First-principles data

| Compound | Symmetry | System | Method | Result |
|---|---|---|---|---|
| Y2LaB6 | #166 | - | GGA-PBEsol | N(E) within ~0.4 eV of EF 0.416 states/eV per atom; isotropic shear modulus μ (Hill approximation) 109.2 GPa; aggregate Young's modulus Y (VRH) 261.2 GPa; maximum phonon frequency at Γ (simulation cell) 712.5 cm⁻¹; energy relative to the composition-weighted average of YB2 and LaB2 in their P6/mmm forms 49.96 meV per atom; Hill-averaged Poisson ratio 0.196 |
| InNb4C2P | #187 | Cl_P, 1 in 4 | HSE | N(E) within ~0.4 eV of EF 0.330 states/eV per atom |
| InZnCaBa | #216 | - | GGA-PBEsol | N(E) within ~0.4 eV of EF 0.726 states/eV per atom |
| Zr2PdGe2 | P4/mbm | neutral Ge vacancy, 30-atom cell | GGA-PBEsol | N(E) within ~0.4 eV of EF 0.556 states/eV per atom |
| GaCoRuMn | #216 | - | GGA-PBEsol | N(E) within ~0.4 eV of EF 0.748 states/eV per atom; near-EF spin polarization 75.37 %; maximum local spin moment 2.604 μB |
| Co6Ga5Ge | Cmmm | neutral Co vacancy (next to 6 Co, 7 Ga and 1 Ge), 36-atom cell | r²SCAN+rVV10 | N(E) within ~0.4 eV of EF 0.449 states/eV per atom; near-EF spin polarization 17.98 %; total magnetic moment per cell 7.887 μB; maximum local spin moment 0.836 μB |
| In2AgNi3 | #187 | Zn_In (6-fold site), 1 in 12 | HSE | N(E) within ~0.4 eV of EF 0.452 states/eV per atom |
| AlCo2U2 | #127 | - | r²SCAN+rVV10 | N(E) within ~0.4 eV of EF 1.851 states/eV per atom |
| In3PtMg12 | #123 | Hg_In (site 2 of 2), 1 in 6 | optB86b-vdW | N(E) within ~0.4 eV of EF 0.416 states/eV per atom |
| Ga3InP4 | #221 | - | GGA-PBEsol | N(E) within ~0.4 eV of EF 0.455 states/eV per atom |
| MnRuFeAl | R3m | neutral Ru-on-Mn antisite, 32-atom cell | HISS | N(E) within ~0.4 eV of EF 0.283 states/eV per atom; near-EF spin polarization -4.18 %; total magnetic moment per cell 16.77 μB; maximum local spin moment 4.091 μB |
| PtSnS2Te2 | #156 | As_S (site 1 of 2), 1 in 8 | HSE06+D3(BJ) | N(E) within ~0.4 eV of EF 0.156 states/eV per atom |
| Ta2Ru | P-3m1 | - | GGA-PBEsol | N(E) within ~0.4 eV of EF 0.516 states/eV per atom |
| Pt6LaGe3Si | #187 | Al_Pt (11-fold site), 1 in 18 | HSE | N(E) within ~0.4 eV of EF 0.307 states/eV per atom |
| TiPtTe4 | P-3m1 | neutral Ti vacancy, 24-atom cell | r²SCAN+D3(BJ) | N(E) within ~0.4 eV of EF 0.393 states/eV per atom |
| Y4AsSe3 | #221 | V_As (q = 0), 32-atom cell | GGA-PBEsol | N(E) within ~0.4 eV of EF 0.477 states/eV per atom |
| Mo2Ta2S7Te | #156 | V_Mo (q = 0) (site 1 of 2), 36-atom cell | r²SCAN+rVV10 | N(E) within ~0.4 eV of EF 0.437 states/eV per atom |
| Cu3Au-type Ni3Pt | - | Ir_Ni, 1 in 24 | LDA | N(E) within ~0.4 eV of EF 1.603 states/eV per atom; near-EF spin polarization -42.64 %; total magnetic moment per cell 17.67 μB; maximum local spin moment 0.745 μB |
| PtNi3Co8W4 | #139 | - | r²SCAN | N(E) within ~0.4 eV of EF 0.854 states/eV per atom; energy relative to the composition-weighted average of WCo2Pt and WCo2Ni in their P4/mmm forms 4.057 meV per atom |
| Ga6NiCa | #123 | - | HSE | N(E) within ~0.4 eV of EF 0.226 states/eV per atom |
| WNbSi3C5 | #156 | P_C (site 4 of 5), 1 in 20 | r²SCAN | N(E) within ~0.4 eV of EF 0.327 states/eV per atom |
| Y6As5Bi | #12 | - | LDA | N(E) within ~0.4 eV of EF 0.134 states/eV per atom |
| In2Pt3 | #194 | Ag_In (site 2 of 3), 1 in 16 | HSE | N(E) within ~0.4 eV of EF 0.249 states/eV per atom |
| ZnRu2YLa | #44 | V_Y (q = 0), 30-atom cell | HISS | N(E) within ~0.4 eV of EF 0.427 states/eV per atom |